DFT results

compound & functional & bulk modulus B$_{0}$ [GPa] \\
\hline
lukkulaisvaaraite (Ag$_{2}$Pd$_{14}$Te$_{9}$) & DFT-PBEsol & 119 \\